{"compound": "diffusion of the Ru vacancy along the coincidence interface of RuAl(110) with O-terminated α-quartz SiO2(0001)", "system": "coincidence-site match of 10:6 surface cells, θ = 0°, SiO2 strain 1.1%, -1%", "method": "r2SCAN meta-GGA", "remark": "this method missed its lab check; an idealized interface; the host has moments that may be an artifact; not relaxed in its magnetic state; the interface was relaxed in a higher electronic state", "defect segregation energy, E_seg, from the RuAl bulk to the boundary (negative for attraction) [eV]": -2.66}